Calculated properties

| Formula | System | Functional | Remark | Stable charge with the Fermi level at the VBM of Si [e] | Stable charge with the Fermi level at the CBM of Si [e] |
|---|---|---|---|---|---|
| interstitial Cu atom close to the interface between SiO₂ and Si(001) (model no. 2) | 2.7 Å into the Si from interface 1, bonded to 1 O + 6 Si at charge +1, bonded to 1 O + 1 Si at charge -1 | TASK | one site in one model; shallow levels aren't counted; includes a wider rearrangement of the stack; its depth differs with its charge | 1 | -1 |
| a Si vacancy near the interface of Si4O5N2 on Si(001) | 3.4 Å into the Si from interface 1, at a site bonded to 4 Si | HSE06 | one site in one model; shallow levels aren't counted; a nearby site is lower; a lower state of another sort isn't counted; a broken-symmetry spin state | 1 | -1 |